[r²SCAN+rVV10//rev-vdW-DF2] NO(a) → N(a) + O(a) dissociation step on the Al/Ru-terminated RuAl(110) facet (remark: not checked against measurements; the slab's lower magnetic state isn't used): reaction energy at infinite separation of the adsorbed species = -2.52 eV
[DFT (r2SCAN)] O vacancy with added 2 F near the interface of nitrided SiO2 on the polar faces of 4H-SiC, 0.9 Å into the amorphous SiO2 from interface 1, the Si face, (0001), of 4H-SiC against nitrided SiO2 (remark: one site in one model; not checked against measurements): total binding energy with respect to 2 isolated F atoms (positive = stable), with the charge state held at 0 = 11.32 eV, binding energy (positive if bound) relative to 2 free F atoms (Fermi level at the VBM of 4H-SiC) = 11.32 eV, binding energy (positive if bound) relative to 2 free F atoms (Fermi level at mid-gap of 4H-SiC) = 11.32 eV, binding energy (positive if bound) relative to 2 free F atoms (Fermi level at the CBM of 4H-SiC) = 11.32 eV
[DFT (r2SCAN)] Ru (space group P63/mmc), Ti-Cl pair (Ti on Ru's site and Cl off-centre on a vacant Ru site), 96-site supercell, 2.29 Å apart, on lattice sites 2.71 Å apart, sharing 4 host neighbours, Cl beside 6 Ru: relaxation volume change ΔV_rel on pairing = -0.6 Å3, largest shift in position of any host atom = 0.10 Å, partial charge on titanium from Bader analysis = 1.41 e, d_min(Ti-Ru) = 2.59 Å, offset Δr(Ti) from the lattice site = 0.17 Å, partial charge on chlorine from Bader analysis = -0.59 e
[r²SCAN+rVV10] clean Si(111) 2×2 adatom reconstruction, band of the antisymmetric Si-H stretch of SiH2 bonded to C and Si (one mode per cell) at the reacting site after the step SiH3CH3(g) → SiH2CH3* + H* (at an adatom and the nearest rest atom (bare Si and bare Si)), 1.5 nm² cell (remark: not checked against measurements; the product may have lower forms): IR band intensity per simulation cell (electric field along the surface normal) = 0.4 km/mol
[transition-state theory with Eckart tunneling on r²SCAN-D4//ωB97X-D3(BJ)] reaction of ZrCl4 with CH3CH2OH to form Zr(CH3CH2O)Cl3 and HCl in the gas phase (remark: the same calculation in ωB97M-V missed its lab check on rates): log10 k at 100 °C (high-pressure limit, k in cm³ molecule⁻¹ s⁻¹) = -12.8, log10 k at 200 °C (high-pressure limit, k in cm³ molecule⁻¹ s⁻¹) = -13.1, log10 k at 300 °C (high-pressure limit, k in cm³ molecule⁻¹ s⁻¹) = -13.3, log10 k at 400 °C (high-pressure limit, k in cm³ molecule⁻¹ s⁻¹) = -13.3
[RPBE//rev-vdW-DF2] MoBr4 adsorbed on Si-terminated tetragonal MoSi2(112) precovered with 7.3 H per nm², 1.24 nm² cell (remark: the same calculation in rev-vdW-DF2 missed its lab check on clean surfaces; the surface itself rearranges; the layer rearranges into a higher form than its reference, and a lower one may exist): adsorption energy E_ads (negative = bound) = 0.06 eV
[ωB97M-V/SMD//B3LYP-D4 with 12 explicit outer waters] [Mn(C3H2O4)2(H2O)2]²⁻ in aqueous solution, octahedral, sextet, ligand bound by 4 carboxyl O; ligand, in any protonation state: malonate: net IAO charge on the outer-sphere waters = -0.49 e
[DFT (r2SCAN)] Ga7AlAs8 (space group F-43m), iron interstitial defect (Fe_{i}), an ordered alloy: Bader charge on Fe for defect charge state q = +2 = 0.70 e, Bader charge on Fe for defect charge state q = +1 = 0.46 e, Bader charge on Fe for defect charge state q = 0 = 0.23 e